La3Ni2Ge4 in C2/m, (001) facet, outermost layer Ge, subsurface La; r2SCAN; azimuthally averaged tensile surface stress: 1.1 N/m